At the HSE06 level, the (101) surface of AgBiF4 in P4/mmm (13.0 Å film) shows an ionization energy of 7.71 eV.
At the r2SCAN level, Bi3La(100) in No. 139 (9.4 Å thin film) shows a γ_surf of 0.57 J/m^2.